First-principles data

rock-salt LaSb, (001)-plane biaxial strain: +1.5%, cell clamped out of plane by PET-OMat-S (machine-learned potential) → lowest optical phonon at the zone centre (negative if imaginary) 95.06 cm⁻¹
LiAgO [F-43m] by PBE+D3(BJ) → lowest optical phonon at the zone centre (negative if imaginary) 102.6 cm⁻¹
ordered ZnS0.75Se0.25 [P3m1] by PBE+D3(BJ) → lowest optical phonon at the zone centre (negative if imaginary) 44.65 cm⁻¹
Zr2TiN3 [Immm] by PET-OMat-S (machine-learned potential) → lowest optical phonon at the zone centre (negative if imaginary) 151.6 cm⁻¹
InAlSb2 [R3m], -3% uniaxial strain along [0001] by DFT-PBE → lowest optical phonon at the zone centre (negative if imaginary) 38.09 cm⁻¹
MnFePt [P3m1] by SevenNet-0 (machine-learned potential) → lowest optical phonon at the zone centre (negative if imaginary) 74.02 cm⁻¹
HgZnSeTe [R3m] by DFT-PBE → lowest optical phonon at the zone centre (negative if imaginary) 23.50 cm⁻¹
Fe4Co5Pt [Cmmm] by EAM (force field) → lowest optical phonon at the zone centre (negative if imaginary) 24.12 cm⁻¹